Compound	System	Functional	Remark	Infrared intensity I⊥ (per cell, field perpendicular to the surface plane) [km/mol]
α-cristobalite SiO₂(101) with a single-silanol density of 4.9 nm⁻²	band of the Si-O stretch of OH bonded to Si (mixed with the motion of the slab's own bonds; bend of OH bonded to Si; the higher in wavenumber of 2 such; 2 modes per cell) at the reacting site after the step O-HfBr3* + H2O → O-HfBr2(OH)* + HBr (earlier: HfBr4 binds at O-H and loses Br as HBr), in-plane cell area of 1.6 nm²	r2SCAN+rVV10	not checked against measurements; the product may have lower forms	9.0